Calculated properties

Compound, System, Functional, Remark, Energy relative to 0.5 anatase TiO2 + 0.5 rutile GeO2 [meV per formula unit]
a (100) superlattice of anatase TiO2 and GeO2, "1 and 1 cation planes in turn, stress-free", r²SCAN+rVV10, not checked against measurements, 183.1